Compound; Symmetry; Method; Remark; Result; observed
SrMg3SiN4; I41/a; r2SCAN0; -; calculated energy gap 4.97 eV; band gap = 3.9 eV
K3CdB5O10; P21/c; DFT-PBEsol; it relaxed far from the starting structure; "unit cell dimension a 7.561 Å; b 19.304 Å; cell length c 8.430 Å; interaxial angle β 118.49 °"; -